Calculated properties

Compound  Space group  Case  Functional  Remark  Result
PbGe3  R3m, rhombohedral  -  PET-OMAD-S (machine-learned potential)  -  lowest optical-branch frequency at the BZ center (negative for an imaginary mode) 21.94 cm⁻¹
UCu2Si2  P4/nmm, tetragonal  -  PET-OMat-S (machine-learned potential)  -  lowest optical-branch frequency at the BZ center (negative for an imaginary mode) 47.26 cm⁻¹
W4Ru5Ag  C2/m, monoclinic  -  DFT (PBEsol)  -  lowest optical-branch frequency at the BZ center (negative for an imaginary mode) 76.42 cm⁻¹
ordered Ga0.5Al0.5P  P3m1, trigonal  (0001) in-plane biaxial strain of +2%  DFT (PBEsol)  -  lowest optical-branch frequency at the BZ center (negative for an imaginary mode) 87.30 cm⁻¹
C2H6N10O2  P-1, triclinic  at 4 GPa  HSE06+D3(BJ)  -  lowest optical-branch frequency at the BZ center (negative for an imaginary mode) 71.68 cm⁻¹
Be2Mg3Se2Te3  R3m, rhombohedral  -  PET-OMat-S (machine-learned potential)  -  lowest optical-branch frequency at the BZ center (negative for an imaginary mode) 28.15 cm⁻¹
W2CrMn3  R-3m  -  r2SCAN meta-GGA  doubtful  lowest optical-branch frequency at the BZ center (negative for an imaginary mode) 124.1 cm⁻¹
VNb2Mn3  I4/mmm, tetragonal  -  MACE-MPA-0 (machine-learned potential)  -  lowest optical-branch frequency at the BZ center (negative for an imaginary mode) 90.35 cm⁻¹
C22H19NOSe  P1, triclinic  at 2 GPa  r2SCAN+D3(BJ)  -  lowest optical-branch frequency at the BZ center (negative for an imaginary mode) 43.96 cm⁻¹
LiSeAsS  Cm, monoclinic  -  DFT-LDA  -  lowest optical-branch frequency at the BZ center (negative for an imaginary mode) -42.49 cm⁻¹; photon energy at which the absorption coefficient reaches 10 μm⁻¹ 0.510 eV; optical reflectivity at a wavelength of 589 nm 50.91 %; index of refraction n for 589 nm light 2.588; k (589 nm) 2.866; index of refraction n for 193 nm light 2.042
C8H32N4O16P4  I-4  -  r2SCAN+D3(BJ)  -  lowest optical-branch frequency at the BZ center (negative for an imaginary mode) 47.45 cm⁻¹
YSc4InN6  P2/m, monoclinic  -  PET-MAD-S 1.6 (machine-learned potential)  -  lowest optical-branch frequency at the BZ center (negative for an imaginary mode) 121.7 cm⁻¹
Ti2NbAl  P4/mmm, tetragonal  -  MACE-MPA-0 (machine-learned potential)  -  lowest optical-branch frequency at the BZ center (negative for an imaginary mode) 166.9 cm⁻¹
CdInAlSe4  I-4, tetragonal  -  SevenNet-0 (machine-learned potential)  -  lowest optical-branch frequency at the BZ center (negative for an imaginary mode) 53.36 cm⁻¹
CoCuSb  F-43m, cubic  -  optPBE-vdW  -  lowest optical-branch frequency at the BZ center (negative for an imaginary mode) 147.6 cm⁻¹
Be3HgS4  P-43m, cubic  -  HSE06 hybrid DFT  -  lowest optical-branch frequency at the BZ center (negative for an imaginary mode) 91.13 cm⁻¹
HfFeAl5  P4/mmm, tetragonal  -  MACE-MPA-0 (machine-learned potential)  -  lowest optical-branch frequency at the BZ center (negative for an imaginary mode) 154.5 cm⁻¹
C12H4Br4O2  P21/c, monoclinic  at 4 GPa  rVV10  -  lowest optical-branch frequency at the BZ center (negative for an imaginary mode) 47.81 cm⁻¹
K2Mg2SbBi  P4mm, tetragonal  -  DFT-LDA  -  lowest optical-branch frequency at the BZ center (negative for an imaginary mode) 65.44 cm⁻¹
Sr2MgSO6  Fm-3m, cubic  -  DFT (PBEsol)  -  lowest optical-branch frequency at the BZ center (negative for an imaginary mode) 137.9 cm⁻¹; mean electronic dielectric constant ε_∞ 3.792; mean long-wavelength refractive index 1.947; refractive index difference n_e − n_o 0.000
CaYLi2In2  P-3m1, trigonal  -  PET-OMat-S (machine-learned potential)  -  lowest optical-branch frequency at the BZ center (negative for an imaginary mode) 72.12 cm⁻¹
Ge2Si5C5Sn2  R3m  -  MACE-MPA-0 (machine-learned potential)  -  lowest optical-branch frequency at the BZ center (negative for an imaginary mode) 41.12 cm⁻¹
TiV2Cr  Fm-3m, cubic  -  MACE-MPA-0 (machine-learned potential)  -  lowest optical-branch frequency at the BZ center (negative for an imaginary mode) 166.2 cm⁻¹
Np (neptunium)  P4/nmm, tetragonal  (001) in-plane biaxial strain of +3.6%  SOGGA11  -  lowest optical-branch frequency at the BZ center (negative for an imaginary mode) 31.97 cm⁻¹
CO2 (carbon dioxide)  R-3c, rhombohedral  at 1 GPa  rVV10  -  lowest optical-branch frequency at the BZ center (negative for an imaginary mode) 40.18 cm⁻¹
Ag2CdSnSe2Te2  C2, monoclinic  -  DFT (PBEsol)  -  lowest optical-branch frequency at the BZ center (negative for an imaginary mode) 28.14 cm⁻¹
Ga6N4PAs  P3m1, trigonal  -  DFT (PBEsol)  -  lowest optical-branch frequency at the BZ center (negative for an imaginary mode) 43.85 cm⁻¹
K2MgGeS4  I-42m, tetragonal  -  r2SCAN meta-GGA  -  lowest optical-branch frequency at the BZ center (negative for an imaginary mode) 89.28 cm⁻¹
C13H10N4S5  C2, monoclinic  at 1 GPa  rVV10  -  lowest optical-branch frequency at the BZ center (negative for an imaginary mode) -29.54 cm⁻¹
C26H10F4S4  P21/c, monoclinic  at 1.5 GPa  HSE06+D3(BJ)  -  lowest optical-branch frequency at the BZ center (negative for an imaginary mode) 24.01 cm⁻¹
CrMnNi6  P4/mmm, tetragonal  -  PET-OMat-S (machine-learned potential)  -  lowest optical-branch frequency at the BZ center (negative for an imaginary mode) 155.1 cm⁻¹
CaIn2I4  C2/m  -  r2SCAN meta-GGA  -  lowest optical-branch frequency at the BZ center (negative for an imaginary mode) 28.65 cm⁻¹